Formula; System; Functional; Remark; Adsorption energy of the reacted state relative to the gas-phase molecule (negative if exothermic) [eV]
XeF₂ on amorphous Si₃N₄ bearing NH₂ and NH at 4.3 and 4.3 per nm², respectively; coverage 0.86 per nm², reacted: split into Xe (unbound) and 2 × F (on Si), 2 Xe-F bonds opened; ωB97M-V//r2SCAN+rVV10; "not checked against measurements; one small patch, and a learned potential made the glass; the surface is metastable, as it has a lower form; other products may be lower"; -5.52
CF₂ adsorbed on amorphous SiO₂ (F: 4.1 nm⁻²); coverage 0.69 per nm², reacted: its C on 1 O and 1 Si, inserted into a surface bond, and in the surface 1 Si-O bond opened; r2SCAN+rVV10; "not checked against measurements; one small patch, and a learned potential made the glass; the surface is metastable, as it has a lower form; other products may be lower"; -1.74
Hf(NEt2)4 adsorbed on Si(100)-(2×1), with one OH and one H on each dimer, and every OH on the same side of the row; coverage 0.42 per nm², reacted: HfC16H41N4 (with H from the surface, on O); HSE06-D3//r2SCAN+rVV10; "not checked against measurements; other products may be lower"; -2.01
TiCl4 adsorbed on fluorinated α-Al2O3(1-102), with 8.2 terminal F and 8.2 bridging F per nm²; coverage 0.82 per nm², reacted: split into TiCl3 (on F) and Cl (on Al), 1 Ti-Cl bond opened; ωB97M-V//r2SCAN+rVV10; "not checked against measurements; the surface is metastable, as it has a lower form; other products may be lower"; -2.46
SF6 adsorbed on bare Mo(110); coverage 0.89 per nm², reacted: split into S (on Mo) and 6 × F (on Mo), 6 S-F bonds opened; r2SCAN+rVV10; "this method missed its lab check; other products may be lower"; -16.23
InEt3 adsorbed on hydroxylated wurtzite ZnO(0001), with 5.6 bridging OH per nm²; coverage 0.92 per nm², reacted: split into InC4H10 (on O) and C2H5 (on Zn), 1 In-C bond opened; rev-vdW-DF2//r2SCAN+rVV10; "not checked against measurements; the slab has an unscreened polarization field; other products may be lower"; -2.14
tBuOH adsorbed on Si0.5Ge0.5(100)-(2×1), with one H on each dimer atom; coverage 0.82 per nm², reacted: split into C4H9O (on Si) and H (on Ge), 1 O-H bond opened; HSE06-D3//r2SCAN+rVV10; "not checked against measurements; one random arrangement of the alloy; other products may be lower"; -0.90
H2S adsorbed on bare RuO2(110); coverage 0.85 per nm², reacted: split into SH (on Ru) and H (on O), 1 S-H bond opened; vdW-DF2; "the same calculation in r2SCAN+rVV10 missed its lab check; other products may be lower"; -1.63
Hf(NMe2)4 adsorbed on bare TiN(111), ending in Ti; coverage 0.68 per nm², reacted: split into HfC8H23N4 (on Ti) and H (on Ti), 2 C-H bonds opened and 1 Hf-H bond formed; vdW-DF2; "the same calculation in r2SCAN+rVV10 missed its lab check; other products may be lower"; -5.08
XeF₂ on clean C54-TiSi₂(001); coverage 0.64 per nm², reacted: split into Xe (on Ti) and 2 × F (on Ti), 2 Xe-F bonds opened; rev-vdW-DF2; "not checked against measurements; the thin slab distorts; the surface is metastable, as it has a lower form"; -8.24
InMe3 adsorbed on bare GaN(10-10); coverage 1.01 per nm², reacted: split into InCH3 (on Ga and N), CH3 (on N) and CH3 (on Ga), 2 In-C bonds opened; ωB97M-V//r2SCAN+rVV10; "not checked against measurements; other products may be lower"; -3.52
InMe3 adsorbed on bare Ge(100), with buckled dimers (p(2×2)); coverage 0.78 per nm², reacted: split into InC2H6 (on Ge) and CH3 (on Ge), 1 In-C bond opened; rev-vdW-DF2//r2SCAN+rVV10; the same calculation in r2SCAN+rVV10 missed its lab check; -2.03
N₂O on an otherwise clean Ru(0001) surface; coverage 0.99 per nm², reacted: split into N2 (on Ru) and O (on Ru), 1 N-O bond opened; r2SCAN+rVV10; "this method missed its lab check; other products may be lower"; -4.36
CF2 adsorbed on bare β-Ga2O3(010); coverage 0.73 per nm², reacted: split into CF (on Ga and O) and F (on Ga), 1 C-F bond opened; HSE06-D3//r2SCAN+rVV10; "not checked against measurements; the surface is metastable, as it has a lower form; other products may be lower"; -4.39
HCl adsorbed on bare anatase TiO2(001); coverage 0.78 per nm², reacted: split into Cl (on Ti) and H (on O), 1 Cl-H bond opened; ωB97M-V//r2SCAN+rVV10; "not checked against measurements; the real surface's reconstruction is left out; other products may be lower"; -2.22
CF₂ precursor or reactant on an unpassivated monoclinic HfO₂(1̄11) surface; coverage 0.76 per nm², reacted: split into CF (on Hf and O) and F (on Hf), 1 C-F bond opened; rev-vdW-DF2//r2SCAN+rVV10; "not checked against measurements; other products may be lower"; -3.10
SiMe3F adsorbed on hydroxylated monoclinic ZrO2(-111), with 4.5 bridging OH per nm²; coverage 0.75 per nm², reacted: split into SiC3H9 (on O) and F (on Zr), 1 Si-F bond opened; rev-vdW-DF2//r2SCAN+rVV10; "not checked against measurements; other products may be lower"; -1.15
RuO₄ on an otherwise clean Rh(111) surface; coverage 1.01 per nm², reacted: split into RuO3 (on Rh) and O (on Rh), 1 Ru-O bond opened; vdW-DF2; "the same calculation in r2SCAN+rVV10 missed its lab check; other products may be lower"; -2.96
SiCl₄ on an otherwise clean Pt(111) surface; coverage 0.94 per nm², reacted: split into SiCl3 (on Pt) and Cl (on Pt), 1 Si-Cl bond opened; r2SCAN+rVV10; "this method missed its lab check; other products may be lower"; -1.83
HF on AlN(101̄0) where each outermost Al holds one NH₂ and each outermost N holds one H; coverage 1.08 per nm², reacted: split into F (unbound) and H (on N), 1 F-H bond opened; ωB97M-V//r2SCAN+rVV10; not checked against measurements; -0.94
HBr on amorphous Si₂N₂O with 1.7 NH₂/nm², 3.4 OH/nm² and 3.4 NH/nm²; coverage 0.85 per nm², reacted: split into Br (unbound) and H (on N), 1 Br-H bond opened; r2SCAN+rVV10; "not checked against measurements; one small patch, and a learned potential made the glass; the surface is metastable, as it has a lower form; other products may be lower"; -1.23